Computed values

According to HSE06, AgTaO3 (Pm-3m) (on the lattice of KTaO3) has an average nearest-neighbour interatomic distance of 2.158 angstrom and a mean Ag-site bond distance (CN = 12) of 2.819 angstrom.

According to r2SCAN, Sb3Ga3N5As (P3m1) has a density ρ of 5.493 g/cm3, an average nearest-neighbour interatomic distance of 2.049 angstrom, a lattice parameter along the a axis of 3.258 angstrom, a c-axis length of 23.65 angstrom and a mean Sb-site bond distance (CN = 4) of 2.447 angstrom.

At the r2SCAN level, hexagonal tungsten disilicide (+0.8% uniaxial deformation along [1-100]) shows an energy difference ΔE with respect to the unstrained lattice of 1.038 meV/atom and an axial stress under uniaxial loading (tensile positive) of 3.134 GPa.

According to GAM, Zn5FeZr6 (Immm) has a density of electronic states g(E) within roughly 0.4 eV on either side of the Fermi level of 0.684 states/eV per atom, a spin polarization around the Fermi energy of 20.97 % and a maximum atom-resolved spin moment of 1.730 μB.

According to HSE06, hafnium germanate (C2/m) (fixed TiGeO4 cell) has an onset energy of strong light absorption (abs. coeff. 10/μm) of 6.525 eV, a spectral reflectance at 589 nm of 9.714 %, a real part of the complex refractive index at 589 nm of 1.906, a 589 nm extinction coefficient of 0.000, a real part of the complex refractive index at 193 nm of 2.371 and a 193 nm extinction coefficient of 0.104.

According to TPSSh, YTeF (P63/mmc) (+3.6% uniaxial deformation along [11-20]) has a calculated VBM–CBM gap of 1.04 eV.

At the r2SCAN level, PdNi3GeSi3 (R3) (-1% uniaxial strain along [11-20]) shows a c-axis length of 8.229 angstrom, a density ρ of 7.401 g/cm3, an average nearest-neighbour interatomic distance of 2.380 angstrom, a distance from palladium to the closest atom in its first coordination shell of 2.470 angstrom, a maximum distance from Pd to its first-shell neighbors of 2.903 angstrom and an avg. transverse strain εT of 0.402 %.

According to MS-B86bl, Ni2TiPdGe2 (P-6m2) (fixed PdCoNi2Ge2 cell) has a density of electronic states g(E) within roughly 0.2 eV on either side of the Fermi level of 0.615 states/eV per atom.

According to PET-OMat-S (machine-learned potential), Hf2NiSi2 (C2/m) has a volume of 15.6 Å3/atom.

According to M11, Al2ScInN4 (I-4m2) has a calculated VBM–CBM gap of 8.24 eV.

According to PET-OMat-S (machine-learned potential), Cu2NiBa (R-3m) has a ΔHf of 0.00 eV atom⁻¹.

At the PBEsol+DMFT level, GaCu2Mn (F-43m) shows a largest persistent d-electron local moment in the paramagnet of 3.167 μB and a largest unscreened (instantaneous) d-shell local moment of 3.377 μB.

According to PBEsol, Y3IrCuNiAl3 (P-62c) has a volume of 18.5 Å3/atom.

According to LDA, Mg3Cd2HgSe6 (P3m1) (at 2 GPa) has a calculated smallest valence-to-conduction band gap at the same k-point of 0.829 eV.

At the rev-vdW-DF2 level, FeRu2Ti3 (P4/mmm) (at 6 GPa) shows a density of electronic states g(E) within roughly 0.2 eV on either side of the Fermi level of 0.344 states/eV per atom.

At the PBEsol level, SnBa2Te3 (C2/c) (+1.5% isotropic strain within the (001) plane) shows an electron effective mass m* of 0.54 m₀.

At the HSE06 level, BiCrSe2 (R-3m) (fixed CrBiS2 cell) shows a magnetic moment per atom of 0.00 μ_B/atom.

According to r2SCAN, NbSi (P63/mmc) has a ΔHf of -0.32 eV atom⁻¹.

At the SCAN level, CdGeTeO6 (P312) shows a calculated smallest valence-to-conduction band gap at the same k-point of 2.915 eV.

According to PBEsol, Mn5Si2Al (I4/mmm) has a magnetic moment per atom of 0.65 μ_B/atom.

According to rev-vdW-DF2, Pt3TaSe6Te2 (P3m1) has a volume of 22.7 Å3/atom.

At the PBEsol level, Ag4Pt5Rh (P4/mmm) shows a volume of 15.4 Å3/atom.

At the r2SCAN+D3(BJ) level, SnZrS4 (C2/m) (fixed ZrTiS4 cell) shows an average nearest-neighbour interatomic distance of 2.527 angstrom and a mean Sn-site bond distance (CN = 6) of 2.537 angstrom.

At the SevenNet-l3i5 (machine-learned potential) level, WMoGe4 (F222) shows a ΔHf of -0.04 eV atom⁻¹.

According to r2SCAN+D3(BJ), C16H14IN3Se2 (P1) has a ΔHf of 0.03 eV atom⁻¹.

At the r2SCAN+rVV10 level, Ni3IrTi4 (R-3m) (-0.8% isotropic strain within the (0001) plane) shows a density of electronic states g(E) within roughly 0.2 eV on either side of the Fermi level of 1.117 states/eV per atom, an energy difference ΔE with respect to the unstrained lattice of 1.356 meV/atom and a mean in-plane normal stress in the tension-positive convention of -2.026 GPa.

According to HSE06, alpha-tantalum hemicarbide (-3% isotropic strain within the (10-10) plane) (remark: doubtful) has a mean Fermi velocity ⟨vF⟩ of 5.363 10⁵ m/s.

At the PBEsol level, Zr2SiGeO8 (Pmma) shows a ΔHf of -2.73 eV atom⁻¹.

According to PBEsol, AuSc3O6 (P-1) has a volume of 11.4 Å3/atom.

At the r2SCAN level, InNiPtMg (F-43m) (+2% strain along the [111] axis, no transverse cell relaxation) shows a calculated VBM–CBM gap of 0.00 eV.

According to PET-MAD-S 1.6 (machine-learned potential), AuBi2S3F (P21/m) has a lowest zone-center optical phonon frequency (negative if imaginary) of 22.25 cm^-1.

At the PBEsol level, GaYCO (R-3m) shows a calculated smallest valence-to-conduction band gap at the same k-point of 1.690 eV.